{"formula": "gaseous RuCp(CO)", "case": "name: carbonyl(cyclopentadienyl)ruthenium", "xc": "binary-encounter-Bethe (BEB) theory on Hartree-Fock orbitals with an ωB97M-V threshold", "remark": "not checked against measurements; Hartree-Fock's electronic state may differ from DFT's", "peak total electron-impact ionization cross section [Å²]": 18.9, "electron energy at the peak of the ionization cross section [eV]": 78}
{"formula": "gaseous Nb(SiH3)Cl4", "case": "name: tetrachloro(silyl)niobium", "xc": "binary-encounter-Bethe (BEB) theory on Hartree-Fock orbitals with an ωB97M-V threshold", "remark": "not checked against measurements; Hartree-Fock's electronic state may differ from DFT's", "peak total electron-impact ionization cross section [Å²]": 19.8, "electron energy at the peak of the ionization cross section [eV]": 70}
{"formula": "gaseous Nb(NtBu)F", "case": "name: (tert-butylimido)fluoroniobium", "xc": "binary-encounter-Bethe (BEB) theory on Hartree-Fock orbitals with an ωB97M-V threshold", "remark": "not checked against measurements; Hartree-Fock's electronic state may differ from DFT's", "peak total electron-impact ionization cross section [Å²]": 18.0, "electron energy at the peak of the ionization cross section [eV]": 78}
{"formula": "gaseous SnF(OH)2", "case": "name: fluorodihydroxotin", "xc": "binary-encounter-Bethe (BEB) theory on Hartree-Fock orbitals with an ωB97M-V threshold", "remark": "not checked against measurements", "peak total electron-impact ionization cross section [Å²]": 7.46, "electron energy at the peak of the ionization cross section [eV]": 92}
{"formula": "gaseous Nb(O)H2", "case": "name: dihydridooxoniobium", "xc": "binary-encounter-Bethe (BEB) theory on Hartree-Fock orbitals with an ωB97M-V threshold", "remark": "not checked against measurements; Hartree-Fock's electronic state may differ from DFT's", "peak total electron-impact ionization cross section [Å²]": 6.97, "electron energy at the peak of the ionization cross section [eV]": 74}
{"formula": "gaseous GeHFCl2", "case": "name: dichlorofluorogermane", "xc": "binary-encounter-Bethe (BEB) theory on Hartree-Fock orbitals with an ωB97M-V threshold", "peak total electron-impact ionization cross section [Å²]": 9.62}
{"formula": "gaseous ZnS", "case": "name: zinc monosulfide", "xc": "binary-encounter-Bethe (BEB) theory on Hartree-Fock orbitals with an ωB97M-V threshold", "remark": "not checked against measurements", "peak total electron-impact ionization cross section [Å²]": 8.22, "electron energy at the peak of the ionization cross section [eV]": 54}
{"formula": "gaseous SiH2", "case": "name: silylene", "xc": "binary-encounter-Bethe (BEB) theory on Hartree-Fock orbitals with an ωB97M-V threshold", "peak total electron-impact ionization cross section [Å²]": 4.90}
{"formula": "gaseous SnMe2I2", "case": "name: diiododimethyltin", "xc": "binary-encounter-Bethe (BEB) theory on Hartree-Fock orbitals with an ωB97M-V threshold", "remark": "not checked against measurements", "peak total electron-impact ionization cross section [Å²]": 19.9, "electron energy at the peak of the ionization cross section [eV]": 58}
{"formula": "gaseous Al(SiCl3)Cl2", "case": "name: dichloro(trichlorosilyl)aluminium", "xc": "binary-encounter-Bethe (BEB) theory on Hartree-Fock orbitals with an ωB97M-V threshold", "remark": "not checked against measurements", "peak total electron-impact ionization cross section [Å²]": 19.7, "electron energy at the peak of the ionization cross section [eV]": 70}
{"formula": "gaseous GeH3(OMe)", "case": "name: methoxygermane", "xc": "binary-encounter-Bethe (BEB) theory on Hartree-Fock orbitals with an ωB97M-V threshold", "remark": "not checked against measurements", "peak total electron-impact ionization cross section [Å²]": 8.61, "electron energy at the peak of the ionization cross section [eV]": 75}
{"formula": "gaseous InF3(CO)", "case": "name: carbonyltrifluoroindium", "xc": "binary-encounter-Bethe (BEB) theory on Hartree-Fock orbitals with an ωB97M-V threshold", "remark": "not checked against measurements", "peak total electron-impact ionization cross section [Å²]": 8.77, "electron energy at the peak of the ionization cross section [eV]": 118}
{"formula": "gaseous HfCl4(NH3)", "case": "name: amminetetrachlorohafnium", "xc": "binary-encounter-Bethe (BEB) theory on Hartree-Fock orbitals with an ωB97M-V threshold", "remark": "not checked against measurements; Hartree-Fock's electronic state may differ from DFT's", "peak total electron-impact ionization cross section [Å²]": 18.6, "electron energy at the peak of the ionization cross section [eV]": 72}
{"formula": "gaseous InH2(AsH3)", "case": "name: (arsine)dihydridoindium", "xc": "binary-encounter-Bethe (BEB) theory on Hartree-Fock orbitals with an ωB97M-V threshold", "remark": "not checked against measurements", "peak total electron-impact ionization cross section [Å²]": 10.4, "electron energy at the peak of the ionization cross section [eV]": 61}
{"formula": "gaseous ReO2Me", "case": "name: methyldioxorhenium", "xc": "binary-encounter-Bethe (BEB) theory on Hartree-Fock orbitals with an ωB97M-V threshold", "remark": "not checked against measurements; Hartree-Fock's electronic state may differ from DFT's", "peak total electron-impact ionization cross section [Å²]": 9.63, "electron energy at the peak of the ionization cross section [eV]": 87}
{"formula": "gaseous InH2(OH)", "case": "name: dihydrido(hydroxo)indium", "xc": "binary-encounter-Bethe (BEB) theory on Hartree-Fock orbitals with an ωB97M-V threshold", "remark": "not checked against measurements", "peak total electron-impact ionization cross section [Å²]": 6.53, "electron energy at the peak of the ionization cross section [eV]": 84}